Simulation summary

- KYBeTe3 in Cmcm, orthorhombic: r2SCAN+rVV10 principal component of the electric field gradient at the beryllium site -0.26 ×10²¹ V/m², ηQ(Be) 0.76, absolute value of the nuclear quadrupole coupling constant of beryllium 0.331 MHz, highest NQR transition frequency for Be 0.181 MHz